Simulation summary

compound & system & theory & remark & ΔBE(Zn 2p3/2) vs. the substrate peak [eV] \\
\hline
bare amorphous InGaZnO4 & surface Zn atom (bonded to 3 O, and to O of the adsorbate; 1.6 Å below the adsorbate-free surface's top heavy atom) beside adsorbed atomic O, coverage 0.86 per nm² & HSE06 ΔSCF on r2SCAN+rVV10 geometries & its lab check passed, but had no case like this; one small patch, and a learned potential made the glass; a bond of the surface opens & 0.78 \\